Simulation summary

Zr5Si3C [P6_3/mcm], (11-21) slab by r²SCAN => surface energy 2.1 J/m2
Zr3Ni [Pnma], (121) slab, spin polarisation off by r²SCAN => surface energy 1.9 J/m2
SrCu2O2 [I4_1/amd], (100) slab by r²SCAN (remark: may be polar) => surface energy 1.0 J/m2
Na3SeS2 [P-62m], (11-22) slab by r²SCAN+rVV10 => surface energy 0.4 J/m2
weberite-type Ag2Te2O7, (110) slab by r²SCAN => surface energy 0.8 J/m2
CuRhO2 [P6_3/mmc], (10-11) slab by r²SCAN+U => surface energy 1.5 J/m2
MgTi3CN3 [Pm-3m], (100) surface by r²SCAN => surface energy 1.5 J/m2
Co2ZnGa4Ge [P2], (010) slab, spin polarisation off by r²SCAN+rVV10 => surface energy 1.4 J/m2
LuCo2B2 [I4/mmm], (001) slab, alternative termination, non-spin-polarized by r²SCAN => surface energy 2.3 J/m2
Er4Mg3Si2 [P2/m], (100) slab by r²SCAN => surface energy 1.1 J/m2
KSc2NbS4 [P2/c], (100) slab by r²SCAN => surface energy 0.4 J/m2
NaSrBO3 [P2_1/c], (001) slab by r²SCAN => surface energy 0.7 J/m2